DFT results

With r2SCAN meta-GGA, we obtain for the Σ9 (114)[1-10] symmetric tilt grain boundary in bcc Mo (pulled along its normal at 0 K with the lateral lattice held, 36-site bicrystal 4.5 Å across at its narrowest with boundaries 14 Å apart, 520 eV cutoff, strain counted from the clean bicrystal's length) a distance between the Mo-Mo neighbours that the load stretches most (at 0% strain) of 3.12 Å and a maximum void radius under 0% tensile strain, atomic radii not subtracted of 2.1 angstrom.